Computed values

2H-Se2W, Bi at the W position, 1 in 8 by PBE (remark: doubtful: it includes the strain energy of another functional's geometry) → substitution energy 4.86 eV
rock-salt ClCs [Fm-3m], Te at the Cl position, 1 in 16 by PBE (remark: doubtful: it includes the strain energy of another functional's geometry) → substitution energy 3.53 eV
Sb2SeTe2 [C2/m], Bi at the Te position (6-fold site), 1 in 12 by r2SCAN+D4 (remark: doubtful: it includes the strain energy of another functional's geometry) → substitution energy 1.18 eV
GaInN3Sc [P3m1], Si at the Ga position, 1 in 4 by PBE (remark: doubtful: it includes the strain energy of another functional's geometry) → substitution energy 0.38 eV
ordered GaP0.4As0.6 [R3m], Si at the As position (site 2 of 3), 1 in 12 by SevenNet-0 (machine-learned potential) → substitution energy 0.87 eV
MgZnSn2O6 [R3], Ga substituting for Zn, 1 in 4 by PBEsol+D3(BJ) → substitution energy 0.09 eV
CaPd2Ge2 [I4/mmm], Pb substituting for Ge, 1 in 10 by SCAN (remark: doubtful: it includes the strain energy of another functional's geometry) → substitution energy 0.79 eV
Se4TaW, Sb at the Ta position in a sheet, 1 in 6 by MACE-MPA-0 (machine-learned potential) → substitution energy 3.61 eV
Ga2InN3 [P3m1], Mn at the Ga position (site 1 of 4), 1 in 12 by SevenNet-l3i5 (machine-learned potential) → substitution energy 1.18 eV
ordered Ge0.2Si0.8 [Cm], Bi at the Ge position (site 2 of 2), 1 in 6 by optB88-vdW (remark: doubtful: it includes the strain energy of another functional's geometry) → substitution energy 1.66 eV
ordered SnS0.5Se1.5 [P3m1], P at the S position, 1 in 4 by PBEsol+D3(BJ) (remark: doubtful: it includes the strain energy of another functional's geometry) → substitution energy 1.54 eV
ordered InSe0.5S0.5, As at the Se position in a sheet, 1 in 8 by PBEsol → substitution energy 1.88 eV